First-principles data

bare (101) surface of anatase TiO2, Cl atom (bonded to Ti of the surface) of reacted SiH2Cl2 (split into ClH2Si (on O and Ti) and Cl (on Ti)), 0.86 nm⁻² coverage; r2SCAN+rVV10 (remark: other products may be lower); adsorbate–substrate bond distance d(Cl–Ti) 2.32 Å; height above the topmost non-hydrogen atom of the adsorbate-free surface 1.6 Å
bare, unpassivated (001) surface of the C54 polymorph of TiSi2, Cl atom (bonded to Ti of the surface; one of 2 alike) of reacted SiCl2 (split into Si (on Si and Ti) and 2 × Cl (on Ti)), 0.64 nm⁻² coverage; r2SCAN+rVV10 (remark: the thin slab distorts; the surface is metastable, as it has a lower form; other products may be lower); adsorbate–substrate bond distance d(Cl–Ti) 2.26 Å; height above the topmost non-hydrogen atom of the adsorbate-free surface 2.4 Å